rutile magnesium fluoride, phosphorus at the fluorine position (PF)
functional: r2SCAN meta-GGA
d_NN(P–F) at q = +4: 1.60 Å
off-center displacement of P (charge state +4): 1.50 Å
d_NN(P–F) at q = +3: 1.63 Å
off-center displacement of P (charge state +3): 1.50 Å
d_NN(P–F) at q = +2: 1.70 Å
off-center displacement of P (charge state +2): 1.37 Å

ZrO2 (P42/nmc), Cl on O's site
functional: r2SCAN meta-GGA
d_NN(Cl–Zr) at q = -1: 2.39 Å
off-center displacement of Cl (charge state -1): 0.33 Å

the reaction Mo(PhMe)2(g) + 28 N2O(g) → Mo(s) + 14 CO2(g) + 8 H2(g) + 28 N2(g)
functional: ωB97M(2) with measured sublimation enthalpies
remark: the same calculation in ωB97M-V missed its lab check
Δ_rH(298 K): -83.01 eV

one Mn atom on free-standing graphene with a Stone-Wales defect
functional: r2SCAN+rVV10
remark: not checked against measurements; assumes that the spin changes freely
through-sheet diffusion barrier from where the atom lands: 3.49 eV

crystalline Si(001) with a nitrided SiO2 overlayer, Si atom (bonded to 1 N at 1.71 Å, 1 H at 1.81 Å and 2 Si at 2.32 to 2.37 Å; 2.0 Å from the defect's centre; 1.3 Å into the Si from the interface) at a regular Si-Si bond with added F (charge +1; 1.2 Å into the Si from the interface) in a stack
functional: HSE06 ΔSCF
remark: atoms' shifts narrowly missed their lab check; one small model of the interface; the frozen core made Si's shifts 12% too large in test molecules
ΔE_B(Si 2p) relative to the same atom in the defect-free system: 1.32 eV

bare CoSi2(111) slab whose topmost trilayer is Si–Co–Si, surface Si atom (bonded to 3 Co and 2 Si, and to O of the adsorbate; level with the adsorbate-free surface's top heavy atom) beside intact adsorbed N2O, adsorbate coverage of 0.91 per nm²
functional: r2SCAN ΔSCF on r2SCAN+rVV10 geometries
remark: its lab check passed, but had no case like this; at best metastable, as a reacted form is lower
Si 2p3/2 binding energy (referenced to the Fermi level, calibrated to one measured line): 99.50 eV
Si 2p3/2 CLS relative to the substrate component: 0.11 eV
initial-state contribution to the substrate-referenced silicon 2p3/2 binding-energy shift: 0.12 eV
Si 2p3/2 XPS shift due to final-state effects, measured from the substrate's own peak: -0.01 eV

reaction of SiF3-OPO(OH)2 (phosphosilicate glass model cluster) with HF in water to break the Si–O bond, 3 additional explicit water molecules, 1 M etchant, associative mechanism
functional: LC-ωPBE-D3(BJ)/SMD//B3LYP-D4
remark: this method missed its lab check; the change with temperature is unreliable
base-10 logarithm of the per-bond Eyring rate in s⁻¹ at 80 °C and an etchant concentration of 1 mol L⁻¹: 7.1

gaseous ReMe, name: methylrhenium
functional: binary-encounter-Bethe (BEB) theory on Hartree-Fock orbitals with an ωB97M-V threshold
remark: not checked against measurements; Hartree-Fock's electronic state may differ from DFT's
total ionization cross section at an incident electron energy of 8 eV: 0.180 Å²
total ionization cross section at an incident electron energy of 10 eV: 0.724 Å²
total ionization cross section at an incident electron energy of 12 eV: 1.36 Å²
total ionization cross section at an incident electron energy of 15 eV: 2.66 Å²
total ionization cross section at an incident electron energy of 20 eV: 4.76 Å²
total ionization cross section at an incident electron energy of 30 eV: 7.20 Å²